r2SCAN+rVV10 gives C$_{20}$H$_{14}$CuN$_{10}$O$_{14}$S$_{4}$ (P$\bar{1}$) a mean net atomic charge of Cu from Bader analysis of 1.26 e, a mean net atomic charge of C from Bader analysis of 0.25 e, a mean net atomic charge of O from Bader analysis of -0.58 e, a mean net atomic charge of N from Bader analysis of -0.09 e, a mean net atomic charge of H from Bader analysis of 0.12 e and a mean net atomic charge of S from Bader analysis of 0.28 e. r2SCAN+rVV10 predicts that C$_{17}$H$_{21}$BrO (P2$_{1}$) has a mean net atomic charge of C from Bader analysis of 0.05 e, a mean net atomic charge of H from Bader analysis of 0.02 e, a mean net atomic charge of O from Bader analysis of -1.13 e and a mean net atomic charge of Br from Bader analysis of -0.11 e. r2SCAN gives CaPtZnGe2 (I-4m2) a mean net atomic charge of Ca from Bader analysis of 1.42 e, a mean net atomic charge of Pt from Bader analysis of -1.06 e, a mean net atomic charge of Zn from Bader analysis of 0.32 e and a mean net atomic charge of Ge from Bader analysis of -0.34 e. r2SCAN gives YMnCoB$_{2}$ (I$\bar{4}$m2) a mean net atomic charge of Y from Bader analysis of 1.76 e, a mean net atomic charge of Mn from Bader analysis of 0.44 e, a mean net atomic charge of Co from Bader analysis of -0.24 e and a mean net atomic charge of B from Bader analysis of -0.98 e. r2SCAN gives Cu$_{7}$PSe$_{6}$ (Pna2$_{1}$) a mean net atomic charge of Cu from Bader analysis of 0.37 e, a mean net atomic charge of P from Bader analysis of 0.50 e and a mean net atomic charge of Se from Bader analysis of -0.51 e. r2SCAN predicts that PuTc$_{2}$Ge$_{2}$C (P4/mmm) has a mean net atomic charge of Pu from Bader analysis of 1.44 e, a mean net atomic charge of Tc from Bader analysis of 0.28 e, a mean net atomic charge of Ge from Bader analysis of -0.40 e and a mean net atomic charge of C from Bader analysis of -1.21 e. r2SCAN+rVV10 predicts that Bi$_{2}$Cu$_{2}$ScO$_{4}$Te$_{2}$ (I4/mmm) has a mean net atomic charge of Bi from Bader analysis of 1.76 e, a mean net atomic charge of Cu from Bader analysis of 0.21 e, a mean net atomic charge of Sc from Bader analysis of 2.17 e, a mean net atomic charge of O from Bader analysis of -1.29 e and a mean net atomic charge of Te from Bader analysis of -0.47 e. r2SCAN predicts that LaMoN$_{3}$ (P2$_{1}$/m) has a mean net atomic charge of La from Bader analysis of 2.04 e, a mean net atomic charge of Mo from Bader analysis of 2.28 e and a mean net atomic charge of N from Bader analysis of -1.44 e. r2SCAN predicts that Rb$_{2}$KIrO$_{6}$ (Fm$\bar{3}$m) has a mean net atomic charge of Rb from Bader analysis of 0.90 e, a mean net atomic charge of K from Bader analysis of 0.86 e, a mean net atomic charge of Ir from Bader analysis of 2.78 e and a mean net atomic charge of O from Bader analysis of -0.90 e. r2SCAN predicts that ScZrAs (P4/nmm) has a mean net atomic charge of Sc from Bader analysis of 1.46 e, a mean net atomic charge of Zr from Bader analysis of 0.56 e and a mean net atomic charge of As from Bader analysis of -2.01 e. r2SCAN predicts that SrLa$_{5}$F$_{17}$ (Cm) has a mean net atomic charge of Sr from Bader analysis of 1.74 e, a mean net atomic charge of La from Bader analysis of 2.40 e and a mean net atomic charge of F from Bader analysis of -0.81 e. r2SCAN+U gives maricite NaNiPO4 (Pnma) a mean net atomic charge of Na from Bader analysis of 0.89 e, a mean net atomic charge of Ni from Bader analysis of 1.42 e, a mean net atomic charge of P from Bader analysis of 3.86 e and a mean net atomic charge of O from Bader analysis of -1.54 e.